Computed values

Within WC, neutral antisite Si on the Al sublattice (SiAl) in a sheet of AlPSiS (48-atom cell, from the pure elements) (remark: doubtful: it includes the strain energy of another functional's geometry) is found to have a defect formation energy of 2.39 eV.

cubic Ca₂ScTaO₆ (space group #225) was studied in MACE-MPA-0 (machine-learned potential), where its highest Γ-point phonon frequency of the simulation cell equals 879.7 cm⁻¹.

Within HSE, a (010) slab of orthorhombic ZnSe (space group #59) (12.3 Å film) is found to have a valence band maximum below the vacuum level of 6.21 eV. Experimentally, ZnSe (F-43m) has an ionisation energy of 6.7 eV (sum of band gap and electron affinity).

V substituting for Mo in Ta3Mo2 (space group I4/mmm) (1 in 10) was studied in DFT-LDA (remark: doubtful: it includes the strain energy of another functional's geometry), where its ΔE_sub equals 0.56 eV.

An In-on-Ga substitution (InGa) in orthorhombic Ca₅PdGa₂ (space group #69) (1 in 8) was studied in GGA-PBEsol (remark: doubtful: the k-mesh, or the interpolation on it, may be too coarse), where its cell parameter a equals 10.66 Å, its unit-cell parameter b equals 10.71 Å and its c equals 15.31 Å.

Within EAM (force field), Ni4Au2Cu3 (space group C2/m) is found to have a G_VRH of 38.11 GPa, an isotropic Young's modulus in the Voigt–Reuss–Hill (VRH) scheme of 102.8 GPa, a highest Γ-point phonon frequency of the simulation cell of 242.3 cm⁻¹, a ν (Hill average) of 0.349, a longitudinal sound speed in the polycrystalline material of 3.686 km s⁻¹ and a shear sound speed (polycrystalline) of 1.774 km s⁻¹.

A Bi-on-Mn substitution (BiMn) in tetragonal TlCuMnSe₂ (space group #119) (1 in 5) was studied in r²SCAN (remark: not the ground state), where its average bond length at the dopant site (8 nearest neighbors) equals 2.989 Å and its relative variation of the volume per atom equals 3.510 %.

Zr substituting for Y in CaYRh4Ge4 (space group P4/mmm) (1 in 4) was studied in GGA-PBEsol, where its ΔE_sub equals 1.12 eV.

Within optPBE-vdW, trigonal YScCu₂O₄ (space group #164) (remark: doubtful) is found to have a hole conductivity effective mass (directional harmonic mean) of 6.545 m_0.

Within r²SCAN, monoclinic Pt₂CoCu₄ (space group #12) is found to have a near-Fermi-level density of states (DOS, window half-width ≈ 0.4 eV) of 0.452 states/eV per atom, a spin polarization P close to the Fermi level of -27.17 % and a largest single-site spin moment (m_max) of 2.005 μB.

monoclinic La₃GaAl₄O₁₂ (space group #8) was studied in HSE, where its average bond length from La to its 7 closest atoms equals 2.537 Å and its average bond length from Ga to its 7 closest atoms equals 2.397 Å.

Within SCAN+rVV10, a neutral Sn monovacancy (VSn) (site 1 of 2) in orthorhombic Sn₃GeO₈ (space group #21) (36-atom cell) is found to have a net spin magnetization integrated over the cell of 4 μB and a largest single-site spin moment (m_max) of 0.683 μB.

tetragonal Pd₃Al (space group #127) was studied in EAM (force field) (remark: doubtful), where its bulk elastic modulus equals 153 GPa.

Within rVV10, monoclinic Sn₅PbSe₈ (space group #12) is found to have an average bond length from Sn to its 6 closest atoms of 2.965 Å and an average bond length from Pb to its 6 closest atoms of 3.044 Å.

Within GGA-PBEsol, a (10-10) slab of hexagonal Mn₅Ir (space group #189) (3.8 Å film) (remark: doubtful) is found to have a mean nearest-neighbour distance of 2.349 Å, a film thickness measured between the outermost atomic centers of 2.363 Å and a shortest interatomic distance of 2.326 Å.

tetragonal Mg₂LaZn₂ (space group #139) was studied in PET-OMat-S (machine-learned potential), where its E_form equals -0.25 eV/atom.